Simulation summary

With PET-MAD-S 1.6 (machine-learned potential), we obtain for Bi2GaZr3Hf3 (P-62m, #189) (remark: without LO-TO splitting) a highest-frequency Γ mode without LO–TO splitting of 262 1/cm.
Calculations on PdPtHfMg (F-43m, #216) with PET-OMat-S (machine-learned potential) (remark: without LO-TO splitting) yield a highest-frequency Γ mode without LO–TO splitting of 260 1/cm.
With PBEsol, we obtain for Zn4PdPt (C2/m, #12) (remark: without LO-TO splitting) a highest-frequency Γ mode without LO–TO splitting of 212 1/cm.
With PBEsol, we obtain for AlRu3Ta4 (P4/mmm, #123) (remark: without LO-TO splitting) a highest-frequency Γ mode without LO–TO splitting of 292 1/cm.
Calculations on InAgSr (P-62m, #189) with PET-OMAD-S (machine-learned potential) (remark: without LO-TO splitting) yield a highest-frequency Γ mode without LO–TO splitting of 136 1/cm.
With MACE-MPA-0 (machine-learned potential), we obtain for Zr3Ti2Ag (P4/mmm) (remark: without LO-TO splitting) a highest-frequency Γ mode without LO–TO splitting of 196 1/cm.
With MACE-MPA-0 (machine-learned potential), we obtain for Zr3Ta2C5 (C2/m) (remark: without LO-TO splitting) a highest-frequency Γ mode without LO–TO splitting of 665 1/cm.
Calculations on CoCaTeO5 (C2/c, #15) with PBEsol (remark: without LO-TO splitting) yield a highest-frequency Γ mode without LO–TO splitting of 626 1/cm.
With PET-OMat-S (machine-learned potential), we obtain for Au8Sn (I4/mmm) (remark: without LO-TO splitting) a highest-frequency Γ mode without LO–TO splitting of 118 1/cm.
Calculations on Ta3W2Mo (P4/mmm) with MACE-MPA-0 (machine-learned potential) (remark: without LO-TO splitting) yield a highest-frequency Γ mode without LO–TO splitting of 215 1/cm.
Calculations on AlAg4 (I4/m, #87) with LDA (remark: without LO-TO splitting) yield a highest-frequency Γ mode without LO–TO splitting of 215 1/cm.
Calculations on Zn4Ni2Y (I4/mmm, #139) with PET-OMat-S (machine-learned potential) (remark: without LO-TO splitting) yield a highest-frequency Γ mode without LO–TO splitting of 247 1/cm.
With PBEsol, we obtain for In2MgSr8 (Immm, #71) (remark: without LO-TO splitting) a highest-frequency Γ mode without LO–TO splitting of 148 1/cm.
With MACE-MPA-0 (machine-learned potential), we obtain for TiSiC2 (P-4m2, #115) (remark: without LO-TO splitting) a highest-frequency Γ mode without LO–TO splitting of 634 1/cm.
With PET-OMAD-S (machine-learned potential), we obtain for MgPbSnSe3 (P3m1) (remark: without LO-TO splitting) a highest-frequency Γ mode without LO–TO splitting of 227 1/cm.
With PBEsol, we obtain for MoIr2Co (I4/mmm) (remark: without LO-TO splitting) a highest-frequency Γ mode without LO–TO splitting of 234 1/cm.
Calculations on TiSiNbGe3 (C2, #5) with PET-OMat-S (machine-learned potential) (remark: without LO-TO splitting) yield a highest-frequency Γ mode without LO–TO splitting of 334 1/cm.
Calculations on Zn2OSe (I-42d, #122) with SevenNet-l3i5 (machine-learned potential) (remark: without LO-TO splitting) yield a highest-frequency Γ mode without LO–TO splitting of 401 1/cm.
Calculations on LaPdGaAl2 (Imm2) with PBEsol (remark: without LO-TO splitting) yield a highest-frequency Γ mode without LO–TO splitting of 323 1/cm.
With PBEsol, we obtain for MgHg2Se3 (Imm2) (remark: without LO-TO splitting) a highest-frequency Γ mode without LO–TO splitting of 277 1/cm.
With PET-OMat-S (machine-learned potential), we obtain for Ir2FeW (I4/mmm, #139) (remark: without LO-TO splitting) a highest-frequency Γ mode without LO–TO splitting of 230 1/cm.
Calculations on TiCdNa2O4 (I-4, #82) with MACE-MPA-0 (machine-learned potential) (remark: without LO-TO splitting) yield a highest-frequency Γ mode without LO–TO splitting of 700 1/cm.
Calculations on Cr2Ti2C3 (C2/m, #12) with PBEsol (remark: without LO-TO splitting) yield a highest-frequency Γ mode without LO–TO splitting of 772 1/cm.
With PBEsol, we obtain for Ga6Co5Mn (Immm, #71) (remark: without LO-TO splitting) a highest-frequency Γ mode without LO–TO splitting of 290 1/cm.
With MACE-MPA-0 (machine-learned potential), we obtain for Nb3TaTi (C2/m, #12) (remark: without LO-TO splitting) a highest-frequency Γ mode without LO–TO splitting of 211 1/cm.
Calculations on Ag4NaCl5 (I4/mmm, #139) with PET-MAD-S 1.6+D3(BJ) (machine-learned potential) (remark: without LO-TO splitting) yield a highest-frequency Γ mode without LO–TO splitting of 208 1/cm.
With PBEsol, we obtain for NiBa2P (R3m, #160) (remark: without LO-TO splitting) a highest-frequency Γ mode without LO–TO splitting of 249 1/cm.
Calculations on V2Ti2C3N (R-3m, #166) with SevenNet-l3i5 (machine-learned potential) (remark: without LO-TO splitting) yield a highest-frequency Γ mode without LO–TO splitting of 690 1/cm.
Calculations on Mn4WNb (P-3m1, #164) with PET-OMat-S (machine-learned potential) (remark: without LO-TO splitting) yield a highest-frequency Γ mode without LO–TO splitting of 324 1/cm.
With EAM (force field), we obtain for Zr5Mg4 (I4/mmm, #139) (remark: without LO-TO splitting) a highest-frequency Γ mode without LO–TO splitting of 321 1/cm.
Calculations on Y2IrNi (P21/m) with PBEsol (remark: without LO-TO splitting) yield a highest-frequency Γ mode without LO–TO splitting of 193 1/cm.
With PBEsol, we obtain for Ga2CuAuLa (P4/nmm, #129) (remark: without LO-TO splitting) a highest-frequency Γ mode without LO–TO splitting of 230 1/cm.